Computed values

We ran r2SCAN+rVV10 on a surface Co atom (bonded to 9 Co, and to C and S of the adsorbate; 0.3 Å above the adsorbate-free surface's top heavy atom) beside reacted thiophene (rearranged) on adsorbate-free Co(0001) (coverage 1.19 per nm²) (remark: other products may be lower) and found that its shortest bond length Co-Co is 2.41 Å, its longest bond length Co-Co is 2.62 Å, its bond length Co-C (to the adsorbate) is 1.96 Å and its bond length Co-S (to the adsorbate) is 2.25 Å.